Simulation summary

## tin(II) carbonate (space group Pnma, orthorhombic)
DFT (r2SCAN) results
main component V<sub>zz</sub> of the EFG tensor at Sn: -13.3 ×10²¹ V/m²
asymmetry parameter of the electric field gradient at Sn: 0.41
main component V<sub>zz</sub> of the EFG tensor at C: 2.70 ×10²¹ V/m²
asymmetry parameter of the electric field gradient at C: 0.59